DFT results

When Pb2SSe (space group P4/mmm) (+3% uniaxial strain along [001], other dimensions held) is calculated with WC, the energy relative to the unstrained cell is 9.888 meV/atom and the uniaxial stress, positive in tension is 3.585 GPa.
We ran MACE-MPA-0 (machine-learned potential) on Cu₂Mn₂AsSb (space group P4mm, tetragonal) (uniaxial [001] strain of +2.4%) (remark: not the ground state) and found that its energy relative to the unstrained cell is 2.084 meV/atom and its uniaxial stress, positive in tension is 1.690 GPa.
When ZnCdBi₄O₁₂ (space group Pm, monoclinic) (-1.6% isotropic strain within the (100) plane) is calculated with PET-OMat-S+D3(BJ) (machine-learned potential), the energy relative to the unstrained cell is 3.849 meV/atom and the mean in-plane stress, positive in tension is -2.750 GPa.
We ran PET-MAD-S 1.6 (machine-learned potential) on A15 Ti₃Ir (space group Pm3̄n, cubic) ([111] axis strained by -2.4%, remaining dimensions unchanged) and found that its energy relative to the unstrained cell is 6.353 meV/atom and its uniaxial stress, positive in tension is -5.494 GPa.
We ran PET-OMat-S (machine-learned potential) on a 2D form of AlIn₄GaTe₃Se₃ (biaxially strained in plane by +0.75%) and found that its energy relative to the unstrained cell is 0.827 meV/atom and its mean in-plane stress, positive in tension is 0.465 N/m.
When BaCaW₂O₈ (space group I4̄, tetragonal) (-1.5% isotropic strain within the (001) plane) is calculated with DFT (PBEsol), the energy relative to the unstrained cell is 2.966 meV/atom and the mean in-plane stress, positive in tension is -2.065 GPa.
We ran MACE-MPA-0 (machine-learned potential) on rock-salt indium(III) nitride (-0.75% isotropic strain within the (001) plane) and found that its energy relative to the unstrained cell is 1.348 meV/atom and its mean in-plane stress, positive in tension is -2.281 GPa.
When Hf2ZrTiO8 (space group P-42m) (+0.8% uniaxial strain along [100]) is calculated with DFT (PBE), the energy relative to the unstrained cell is 0.590 meV/atom and the uniaxial stress, positive in tension is 2.126 GPa.
When CdZn₂S₃ (space group I4̄m2, tetragonal) (-2% isotropic strain within the (001) plane) is calculated with Stillinger-Weber (force field), the energy relative to the unstrained cell is 6.142 meV/atom and the mean in-plane stress, positive in tension is -2.231 GPa.
We ran DFT (PBEsol) on InGa₂P₃ (space group P3m1, trigonal) (uniaxial [0001] strain of -1%) and found that its energy relative to the unstrained cell is 0.960 meV/atom and its uniaxial stress, positive in tension is -1.410 GPa.
When SnSi₃CGe₃ (space group Cm, monoclinic) (uniaxial [001] strain of -1.2%) is calculated with GFN1-xTB (tight binding), the energy relative to the unstrained cell is 0.924 meV/atom and the uniaxial stress, positive in tension is -1.169 GPa.
We ran MACE-MPA-0 (machine-learned potential) on lanthanum lutetium oxide (space group P3m1, trigonal) (+1.5% isotropic strain within the (0001) plane) and found that its energy relative to the unstrained cell is 4.767 meV/atom and its mean in-plane stress, positive in tension is 3.387 GPa.
When Ta₃VO₁₀ (space group Pm, monoclinic) ((001) plane strained biaxially by +1.6%, remaining dimensions unchanged) is calculated with DFT (PBE), the energy relative to the unstrained cell is 6.647 meV/atom and the mean in-plane stress, positive in tension is 4.966 GPa.
When h-boron nitride (space group P6₃/mmc, hexagonal) (uniaxial [0001] strain of -2.4%) is calculated with DFT (LDA), the energy relative to the unstrained cell is 0.987 meV/atom and the uniaxial stress, positive in tension is -0.906 GPa.
When LuFe₂O₄ (space group C2/m, monoclinic) (-2% isotropic strain within the (001) plane) is calculated with MACE-MPA-0 (machine-learned potential), the energy relative to the unstrained cell is -0.096 meV/atom and the mean in-plane stress, positive in tension is -4.067 GPa.
When YSc₂In₂N₅ (space group Imm2, orthorhombic) (+1.6% isotropic strain within the (001) plane) is calculated with PET-MAD-S 1.6 (machine-learned potential), the energy relative to the unstrained cell is 7.720 meV/atom and the mean in-plane stress, positive in tension is 6.040 GPa.